a (112̄0)-oriented ordered Hf₀.₅Zr₀.₅ surface [P6̄m2] (6.3 Å thick layer) was studied in WC, where its work function φ equals 3.2 eV.
Within r²SCAN, a neutral vacant O site (site 2 of 3) in ordered Sn₀.₇₅Ge₀.₂₅O₂ [Immm] (24-atom supercell, elemental reference states) (remark: doubtful: it includes the strain energy of another functional's geometry) is found to have a formation energy E_f of 4.4 eV.
In₂Al₆Te₂Se₃S₃ [P3m1] was studied in LDA, where its average volume per atom equals 25 A^3/atom.
Within LDA, a two-dimensional (2D) nanosheet of CdCl2-type CoCl₂ [R3̄m] (1L nanosheet) is found to have a maximum local spin moment of 2.407 μ_B.
Neutral Sc on the Al site (site 2 of 2) in Al₂Ga₃ScN₆ [P3m1] (36-atom supercell, elemental reference states) was studied in PW91 (remark: doubtful: it includes the strain energy of another functional's geometry), where its formation energy E_f equals -0.1 eV.
Within r²SCAN, a (100)-oriented α-CsHF₂ surface (15.3 Å thick layer) (remark: doubtful: it includes the strain energy of another functional's geometry) is found to have a specific surface energy of 0.2 J/m^2.
Within EAM (force field), NiCoFe [Imm2] is found to have an average volume per atom of 11 A^3/atom.
Within GGA-PBE, a (100)-oriented FeLiAs surface [P4/nmm] (5.7 Å thick layer) is found to have a DOS near E_F (about ±0.2 eV) of 0.615 states/eV per atom, a spin polarization near the Fermi level of -20.88 % and a maximum local spin moment of 1.775 μ_B.
Within GGA-PBEsol, a (101)-oriented NiO surface [P4₂/mmc] (7.3 Å thick layer) is found to have an average nearest-neighbor distance ⟨d_NN⟩ of 1.821 Å, a slab thickness between the outermost nuclei of 5.973 Å and a shortest interatomic distance of 1.768 Å.
MoW₂S₆O₃ [Cmmm] was studied in GGA-PBEsol, where its DOS near E_F (about ±0.4 eV) equals 0.311 states/eV per atom.
a (112̄0)-oriented ordered TaAs₀.₅P₀.₅ surface [P6̄m2] (10.0 Å thick layer) was studied in AM05, where its DOS near E_F (about ±0.2 eV) equals 0.537 states/eV per atom.
Within GGA-PBEsol, ordered AlP₀.₅As₀.₅ [Cm] is found to have a unit-cell edge length a of 20.46 Å, a b of 3.940 Å and a lattice parameter c of 6.822 Å.